crystal  case  functional  remark  result
gas-phase reaction Sr(NMe2)2 → Sr(NMe2) + NMe2  -  ωB97M-V//PBE0-D3(BJ)  not checked against measurements  bond dissociation enthalpy at 298 K 251.3 kJ/mol; Gibbs energy of reaction at 298 K and 1 bar 200 kJ/mol; Gibbs energy of reaction at 500 K and 1 bar 163 kJ/mol; Gibbs energy of reaction at 700 K and 1 bar 127 kJ/mol
the gas-phase reaction BMe2(vinyl) → BMe2 + vinyl  -  CCSD(T)//PBE0-D3(BJ)  not checked against measurements  bond dissociation enthalpy at 298 K 474.8 kJ/mol
gas-phase reaction SiF3(dmae) → SiF3 + dmae  dmae: 2-dimethylaminoethoxo  PBE0-D3(BJ)  not checked against measurements  bond dissociation enthalpy at 298 K 507.1 kJ/mol; reaction entropy at 298 K and 1 bar 217 J/(mol K)
gas-phase reaction TiF3 → TiF2 + F  -  PBE0-D3(BJ)  -  bond dissociation enthalpy at 298 K 601.4 kJ/mol; reaction entropy at 298 K and 1 bar 137 J/(mol K)
gas-phase reaction FeCp2 → FeCp + Cp  -  CCSD(T)//PBE0-D3(BJ)  not checked against measurements; a ground state's spin is unsure; a large T1 diagnostic  bond dissociation enthalpy at 298 K 484.0 kJ/mol
gas-phase reaction Ga(EtCp)3 → Ga(EtCp)2 + EtCp  -  PBE0-D3(BJ)  not checked against measurements  bond dissociation enthalpy at 298 K 249.1 kJ/mol; reaction entropy at 298 K and 1 bar 224 J/(mol K)
gas-phase reaction SnH3(SiH3) → SnH2(SiH3) + H  -  r²SCAN-D4//PBE0-D3(BJ)  -  bond dissociation enthalpy at 298 K 298.7 kJ/mol
the gas-phase reaction MoO2(NMe2)2 → MoO2(NMe2) + NMe2  -  PBE0-D3(BJ)  not checked against measurements  bond dissociation enthalpy at 298 K 320.4 kJ/mol; reaction entropy at 298 K and 1 bar 200 J/(mol K)
gas-phase reaction HfCl3(NEt2) → HfCl2(NEt2) + Cl  -  ωB97M(2)//PBE0-D3(BJ)  not checked against measurements  bond dissociation enthalpy at 298 K 514.0 kJ/mol
gas-phase reaction AsH2 → AsH + H  -  PBE0-D3(BJ)  -  bond dissociation enthalpy at 298 K 284.8 kJ/mol; reaction entropy at 298 K and 1 bar 97 J/(mol K)
gas-phase reaction InCpCl2 → InCpCl + Cl  -  CCSD(T)//PBE0-D3(BJ)  not checked against measurements  bond dissociation enthalpy at 298 K 353.0 kJ/mol
the gas-phase reaction Sr(OEt)2 → Sr(OEt) + OEt  -  PBE0-D3(BJ)  not checked against measurements  bond dissociation enthalpy at 298 K 353.9 kJ/mol; reaction entropy at 298 K and 1 bar 152 J/(mol K)